GGA-PBE run on Al3As2Sb (space group Imm2) (remark: doubtful) finished: mean electronic relative permittivity = 10.52, long-wavelength refractive index (mean over directions) = 3.243
GGA-PBE run on indium aluminum oxide InAlO3 (space group R32) finished: mean electronic relative permittivity = 4.165, long-wavelength refractive index (mean over directions) = 2.041, birefringence (extraordinary less ordinary index) = -0.077